First-principles data

the reaction Nb(N(CH3)2)5(g) + 19/2 SiH2Cl2(g) → NbSi2(s) + 4 SiHCl3(g) + 7/2 SiCl2(g) + 5 HCN(g) + 10 H2(g) + 5 CH4(g) by CCSD(T) with measured sublimation enthalpies and rev-vdW-DF2's formation energy of the solid → reaction enthalpy at 298 K 7.28 eV